crystal; space group; theory; second-order elastic constant C11 [GPa]; second-order elastic constant C12 [GPa]; second-order elastic constant C13 [GPa]; second-order elastic constant C33 [GPa]; second-order elastic constant C44 [GPa]
Ca5Ir19P12; P-62m; r2SCAN meta-GGA; 337; 195; 153; 300; 80.6
Er(OH)3; P6_3/m; r2SCAN meta-GGA; 124; 51.3; 70.0; 197; 36.9